Calculated properties

1. cubic Y2O3 [Ia-3], Al on Y's site, charge +2, spin 1, on the Y site with 6 O at a mean 2.28 Å, about C2 symmetry, nucleus: O with 3 Y at 2.24 to 2.34 Å, with the most spin, mean of 2 alike: HSE06 isotropic part of the ¹⁷O hyperfine tensor -20.9 MHz, ¹⁷O anisotropic HFCC A_aniso (A∥ = A_iso + 2A_aniso) -60.4 MHz, ¹⁷O NQCC -14.6 MHz, asymmetry parameter η 0.07, net unpaired spin inside the atomic Voronoi polyhedron 0.817 electrons, site-projected net spin of s character (PAW sphere) 0.011 electrons
2. vitreous MgSiO3, one N2 molecule, at one cell's bottleneck, in a ring of 3 Mg, 3 Si and 6 O atoms, centred 1.32 Å from the nearest atom of the undisturbed glass, closest contact N to Mg 2.33 Å: transition-state theory on r2SCAN+rVV10 (remark: not checked against measurements; a learned potential made the glass; bonds of the glass change; a lower path may be missing; the top is approximate, as no saddle converged; uncertain by an order of magnitude or more; a real film may be far more permeable) decadic logarithm of the gas permeability coefficient in mol·m⁻¹·s⁻¹·Pa⁻¹ for that cell at infinite dilution and 25 °C -72.0, decadic logarithm of the gas permeability coefficient in mol·m⁻¹·s⁻¹·Pa⁻¹ for that cell at infinite dilution and 200 °C -51.0, decadic logarithm of the gas permeability coefficient in mol·m⁻¹·s⁻¹·Pa⁻¹ for that cell at infinite dilution and 400 °C -40.4, decadic logarithm of the gas permeability coefficient in mol·m⁻¹·s⁻¹·Pa⁻¹ for that cell at infinite dilution and 900 °C -29.5